Calculated properties

We ran RPA@PBEsol//r²SCAN+rVV10 on SiMe3(OMe) adsorbed on fluorinated α-Al2O3(0001), with 15.3 bridging F per nm² (adsorbed as the whole molecule, 0.73 per square nanometre) (remark: not checked against measurements) and found that its adsorption energy (negative if bound) is -0.26 eV.

We ran rev-vdW-DF2//r²SCAN+rVV10 on RuO4 at the CH3-terminated Si(111) surface, one CH3 per topmost Si (adsorbed as the whole molecule, 0.87 per square nanometre) (remark: not checked against measurements; the gap nearly closes, so it's sensitive to the cell and method; at best metastable, as a reacted form is lower in r2SCAN+rVV10) and found that its adsorption energy (negative if bound) is -0.52 eV.

When Mo(NMe2)4 adsorbed on amorphous SiO2 with 4.1 Si-CH3 per nm² (coverage 0.69 per nm², intact) is calculated with rev-vdW-DF2//r²SCAN+rVV10 (remark: not checked against measurements; one small patch, and a learned potential made the glass), the adsorption energy (negative if bound) is -0.60 eV.

When SOCl2-adsorbed hydroxylated m-HfO2 (-111) surface, 2.3 bridging and 2.3 terminal OH groups/nm² (adsorbed as the whole molecule, 0.76 per square nanometre) is calculated with HSE06-D3//r²SCAN+rVV10 (remark: not checked against measurements; partly dissociated, with a bond stretched by over 18%; at best metastable, as a reacted form is lower in r2SCAN+rVV10), the adsorption energy (negative if bound) is -1.66 eV.